bond-breaking attack of water aided by F⁻ on the Si–Si bond of the Si model cluster Si(SiH₃)F₂-SiH₃ in aqueous solution, 3 further explicit waters, etchant at 1 mol/L, associative path
functional: r2SCAN-D4/SMD//B3LYP-D4
remark: this method missed its lab check
ΔG of the reactant complex vs. separated reactants (25 °C): 23.0 kJ mol⁻¹
ΔG_TS1 vs. isolated reactants (Si–O bond making plus 2 H transfers, T = 25 °C): 31.0 kJ mol⁻¹
ΔG of the first intermediate (adduct) vs. separated reactants at 25 °C: 3.4 kJ mol⁻¹
ΔG_TS2 (Si-Si breaking, T = 25 °C, relative to the free reactants): 48.8 kJ mol⁻¹
ΔG(IM2) relative to isolated reactants (bond cleaved, new group on central atom, T = 25 °C): 34.8 kJ mol⁻¹
Gibbs free energy change from the separated reactants to the product complex at 25 °C: -102.7 kJ mol⁻¹